Calculations on the band of the Si-O stretch of OH bonded to Si (mixed with the bend of OH bonded to Si; the 3rd highest in wavenumber of 3 such; one mode per cell) at the reacting site after the step O-H* + O-Ru(C5H5)* → (O)2Ru* + CpH (earlier: RuCp2 binds at O-H and loses Cp as CpH) on amorphous SiO2 slab bearing 4.1 OH per square nanometer of surface (1.5 nm² surface cell) with DFT (PBEsol) (remark: such values missed their lab check in r2SCAN+rVV10; one small patch, and a learned potential made the glass; the product may have lower forms) yield a harmonic vibrational frequency of 870 cm^-1.